1. dissociation of adsorbed Ru(cyclo[CH₂CHCHCHCHCH]) into Ru* and cyclo[CH₂CHCHCHCHCH]* on Ru(101̄1): r2SCAN+rVV10//rev-vdW-DF2 (remark: the same calculation in rev-vdW-DF2 missed its lab check; the barrier may be too low, as DFT didn't follow the whole path) forward barrier Ea,fwd, referenced to the adsorbed reactant 0.68 eV
2. the reaction Mo((CH3)3CN)(N(CH3)2)2* → Mo((CH3)3CN)(N(CH3)2)* + N(CH3)2* on Mo(321): optB88-vdW//rev-vdW-DF2 (remark: the same calculation in rev-vdW-DF2 missed its lab check) forward barrier Ea,fwd, referenced to the adsorbed reactant 0.31 eV